compound	system	method	remark	energy of the up-polarized state relative to the down-polarized state [J m⁻²]
polar Pca2_1 Hf0.5Zr0.5O2(001) slab between the Ti faces of two TiN(111) electrodes shorted together	8 cation planes thick, ordered alloy, rock-salt TiN strained to fit the film, abrupt single-domain model, polarization counted from cubic fluorite, with W in place of all the outermost cations and 1 O added for each outermost cation at its top interface	PBEsol on r2SCAN+rVV10 geometries	not checked against measurements	-1.20
polar Pca2_1 Hf0.5Zr0.5O2(001) slab between the O faces of two RuO2(100) electrodes shorted together	8 cation planes thick, ordered alloy, rutile RuO2 strained to fit the film, abrupt single-domain model, polarization counted from cubic fluorite, with 1/2 O removed and 1/2 N added for each outermost cation at its top interface	RPBE on r2SCAN+rVV10 geometries	not checked against measurements; an electrode reconstructed; an energy is sensitive to spin	0.30
a shorted capacitor of polar (Pca21) ZrO2 (001) between Ti-ended TiN(111) electrodes	8 cation planes thick, rock-salt TiN strained to fit the film, abrupt single-domain model, polarization counted from cubic fluorite, with 1/2 O removed and 1/2 F added for each outermost cation at its top interface	PBEsol on r2SCAN+rVV10 geometries	not checked against measurements	-0.22
a shorted capacitor of polar (Pca21) Hf0.5Zr0.5O2 (001) between Ta-ended TaN(111) electrodes	8 cation planes thick, ordered alloy, rock-salt TaN strained to fit the film, abrupt single-domain model, polarization counted from cubic fluorite, with 1/2 O added and 1/2 H added for each outermost cation at its top interface	spin-polarized r2SCAN+rVV10 on geometries relaxed without spin	not checked against measurements; an electrode reconstructed	0.10